| formula | system | theory | remark | result |
|---|---|---|---|---|
| clean RuAl(110) | surface Ru atom (bonded to 6 Al and 4 Ru, and to C of the adsorbate; 0.1 Å above the adsorbate-free surface's top heavy atom; Ru-Al 2.54 to 2.64 Å, Ru-Ru 2.92 to 3.11 Å, Ru-adsorbate C 2.29 Å) beside reacted W(CO)6 (split into C4O4W (on Al and Ru) and 2 × CO (on Ru)), coverage = 1.00/nm2 | r2SCAN ΔSCF on r2SCAN+rVV10 geometries | its lab check passed, but had no case like this; its calibration, in a metal, may not carry over; other products may be lower | core-level Ru 3d5/2 binding energy (from the Fermi level, calibrated to one measured line) 278.60 eV |
| Ru(0001) slab with an ordered (2×2) overlayer of O adatoms in threefold hcp positions (¼ monolayer) | surface Ru atom (bonded to 9 Ru, and to N of the adsorbate; 1.1 Å below the adsorbate-free surface's top heavy atom) beside intact adsorbed NF3, coverage = 0.99/nm2 | PBEsol ΔSCF on r2SCAN+rVV10 geometries | its lab check passed, but had no case like this; at best metastable, as a reacted form is lower | core-level Ru 3d5/2 binding energy (from the Fermi level, calibrated to one measured line) 279.68 eV; core-level Ru 3d5/2 binding-energy shift (relative to the substrate's own line) -0.31 eV |